DFT results

r2SCAN meta-GGA gives ZnCu2Sr2O2S2 (101) (I4/mmm, #139) (S-terminated, with Cu beneath, from the bulk band edges) an electron affinity χ of 2.49 eV.
r2SCAN with HSE06 band edges predicts that Br on Se's site in BaSrCu2Se2F2 (P4mm) (site 1a at 0 0 0.5, in the growth that favours it most) has a formation energy E_f of the defect with charge +1 for a Fermi level at the top of the valence band of 0.55 eV and a formation energy E_f of the defect with charge -1 for a Fermi level at the top of the valence band of 4.73 eV.
r2SCAN+rVV10 predicts that VTe2 (vanadium ditelluride) (C2/m, #12) has an energy cost of exfoliation per unit area (ΔE_exf) of 23.8 meV/Å^2, an energy of exfoliation of 96 meV/atom, a N(EF) of the monolayer of 0.25 per eV per atom, a monolayer WF of 5.10 eV and a net magnetic moment of the monolayer of 1.32 μB per formula unit.
r2SCAN meta-GGA gives the (001) surface of Hf3BN2 (Immm) (ending in HfN over HfB) an azimuthally averaged tensile surface stress of 1.1 N/m.